First-principles data

[r2SCAN] NiAs-type AlP, O interstitial defect (O_i): interstitial oxygen binding energy = 2.50 eV, effective volume of one added oxygen atom = 11.2 Å³, change in total magnetic moment of the cell on adding one O atom = 0.00 Bohr magnetons
[r2SCAN] Ni9GaB8 [Cmcm, no. 63], O interstitial defect (O_i): interstitial oxygen binding energy = 0.15 eV, effective volume of one added oxygen atom = 11.2 Å³, change in total magnetic moment of the cell on adding one O atom = 0.00 Bohr magnetons
[r2SCAN] ferroelectric orthorhombic HfO2, interstitial O (O_i): interstitial oxygen binding energy = -1.57 eV, effective volume of one added oxygen atom = 6.3 Å³, change in total magnetic moment of the cell on adding one O atom = 0.00 Bohr magnetons
[r²SCAN+rVV10] CdBeTe2 [Pna21, no. 33], O interstitial defect (O_i): interstitial oxygen binding energy = 1.47 eV, effective volume of one added oxygen atom = 13.9 Å³, change in total magnetic moment of the cell on adding one O atom = 0.00 Bohr magnetons
[r2SCAN] γ-CuTi-type ZrAg, O interstitial defect (O_i): interstitial oxygen binding energy = 5.45 eV, effective volume of one added oxygen atom = 8.0 Å³, change in total magnetic moment of the cell on adding one O atom = 0.00 Bohr magnetons
[r2SCAN] Fe5SiB2 [I4/mcm, no. 140], O interstitial defect (O_i): interstitial oxygen binding energy = -0.28 eV, effective volume of one added oxygen atom = 8.6 Å³, change in total magnetic moment of the cell on adding one O atom = 0.83 Bohr magnetons
[r2SCAN] ZrNbC2 [R-3m, no. 166], O interstitial defect (O_i): interstitial oxygen binding energy = -0.60 eV, effective volume of one added oxygen atom = 10.0 Å³, change in total magnetic moment of the cell on adding one O atom = 0.00 Bohr magnetons
[r²SCAN+rVV10] Sc5SbTe5 [C2/m], interstitial O: interstitial oxygen binding energy = 3.49 eV, effective volume of one added oxygen atom = 8.9 Å³, change in total magnetic moment of the cell on adding one O atom = 0.00 Bohr magnetons
[r2SCAN] Ti3Ta2MoB4 [Amm2, no. 38], O interstitial defect (O_i): interstitial oxygen binding energy = 3.42 eV, effective volume of one added oxygen atom = 5.8 Å³, change in total magnetic moment of the cell on adding one O atom = 0.00 Bohr magnetons
[r2SCAN] Ni7Pt3 [Pmm2], interstitial O: interstitial oxygen binding energy = 0.42 eV, effective volume of one added oxygen atom = 11.2 Å³, change in total magnetic moment of the cell on adding one O atom = 0.91 Bohr magnetons
[revTPSS] FeAl6 [Cmcm, no. 63], O interstitial defect (O_i): interstitial oxygen binding energy = 3.97 eV, effective volume of one added oxygen atom = 5.3 Å³, change in total magnetic moment of the cell on adding one O atom = 0.00 Bohr magnetons
[r2SCAN] Pd7B3 [P63mc, no. 186], O interstitial defect (O_i) (remark: with the framework broken): interstitial oxygen binding energy = 0.60 eV
[r2SCAN] TaNb2B4 [Immm, no. 71], O interstitial defect (O_i): interstitial oxygen binding energy = -0.27 eV, effective volume of one added oxygen atom = 10.0 Å³, change in total magnetic moment of the cell on adding one O atom = 0.00 Bohr magnetons
[r2SCAN] CaMg4Au2 [P42/mnm, no. 136], O interstitial defect (O_i): interstitial oxygen binding energy = 4.27 eV, effective volume of one added oxygen atom = 8.1 Å³, change in total magnetic moment of the cell on adding one O atom = 0.00 Bohr magnetons
[r2SCAN] Ta5Al3C [P63/mcm, no. 193], O interstitial defect (O_i): interstitial oxygen binding energy = 1.99 eV, effective volume of one added oxygen atom = 6.4 Å³, change in total magnetic moment of the cell on adding one O atom = 0.00 Bohr magnetons
[r2SCAN] MgZr3O [Cmcm], interstitial O: interstitial oxygen binding energy = 5.33 eV, effective volume of one added oxygen atom = 0.2 Å³, change in total magnetic moment of the cell on adding one O atom = 0.00 Bohr magnetons